Simulation summary

Within hybrid DFT (HSE06), a Co-on-Al substitution in AlN (charge -2, spin 1, about C1 symmetry, nucleus: Al with 4 N at 1.88 to 1.89 Å, 5.02 Å from the atom with the most spin) is found to have a quadrupole coupling eQVzz/h of ²⁷Al of -0.41 MHz, a net spin on the atom (in its Voronoi cell) of 0.002 electrons, a net s spin on the atom (in its PAW sphere) of 0.001 electrons and a net p spin on the atom (in its PAW sphere) of 0.001 electrons.

Ge on Al's site next to N on O's site in alpha-Al2O3 (space group R-3c) (charge -1, spin 1/2, about C1 symmetry, nucleus: Al with 6 O at 1.82 to 1.99 Å, 3.59 Å from the atom with the most spin) was studied in DD-PBE0 on HSE06 geometries (remark: this charge is never the stable one), where its quadrupole coupling eQVzz/h of ²⁷Al equals -3.41 MHz and its net spin on the atom (in its Voronoi cell) equals 0.003 electrons.